Within r²SCAN, the Mn atom at the Σ3 twist boundary on the (110) plane of bcc Mo (one solute per 0.84 nm² of boundary area) (remark: this method missed its lab check) is found to have an E_seg,min (from a bulk Mo substitutional site, negative if bound) of -0.06 eV.